{"formula": "trigonal Al3P2As", "sg": "#156", "case": "-3.6% biaxial strain in the (0001) plane", "xc": "PET-OMAD-S (machine-learned potential)", "volume [Å³/atom]": 20.2}
{"formula": "trigonal AlGa3N4", "sg": "#156", "case": "+1% uniaxial strain along [0001]", "xc": "PET-OMat-S (machine-learned potential)", "volume [Å³/atom]": 11.5}
{"formula": "tetragonal Sn4PbSe5", "sg": "#139", "case": "+0.8% biaxial strain in the (001) plane", "xc": "optB88-vdW", "volume [Å³/atom]": 29.5}
{"formula": "tetragonal Zn4SeTe3", "sg": "#99", "xc": "rev-vdW-DF2", "volume [Å³/atom]": 26.1}